## InAlSn2O6 [R3, rhombohedral], neutral vacant indium site, 40-atom simulation cell
WC results
computed widest gap near the Fermi level: 0.916 eV
computed gap between filled and empty levels: 0.000 eV

## 2H-silicon carbide [P6_3mc, hexagonal], boron incorporated on the carbon sublattice, 1 in every 18 substituted
PBE results
computed widest gap near the Fermi level: 1.945 eV
computed gap between filled and empty levels: 0.000 eV
experimental value: undoped SiC (2H, P63mc): band gap 3.2 eV

## In2GaAlO6 [P-6m2, hexagonal], neutral antisite gallium on the indium sublattice, 30-atom simulation cell
HSE06@PBE results
computed widest gap near the Fermi level: 3.671 eV
computed gap between filled and empty levels: 3.671 eV

## Ta3NbO10 [Amm2], N substituting for O (site 3 of 6), 1 in 20
PBE0 results
remark: doubtful
computed widest gap near the Fermi level: 3.084 eV

## Ga2AlAs3 [P3m1, trigonal], silicon incorporated on the gallium sublattice (site 1 of 2), 1 in every 8 substituted
HSE06 results
computed widest gap near the Fermi level: 1.191 eV
computed gap between filled and empty levels: 0.000 eV